First-principles data

compound; case; theory; remark; ΔBE (Si 2p, same atom, with defect minus without) [eV]; initial-state component of the Si 2p CLS vs. the same atom in the defect-free cell [eV]; final-state component of the Si 2p CLS vs. the same atom in the defect-free cell [eV]
SiO2 on Si(001) (model 2); "Si atom (bonded to 4 Si at 2.32 to 2.38 Å; 2.5 Å from the defect's centre; 1.4 Å into the Si from the interface) at an O vacancy with added H (charge -1; 1.1 Å into the Si from the interface) in a stack"; PBEsol ΔSCF on HSE06 geometries; "atoms' shifts narrowly missed their lab check; one small model of the interface; the passivant doesn't stay bonded at the defect; the frozen core made Si's shifts 12% too large in test molecules"; -1.08; -0.82; -0.26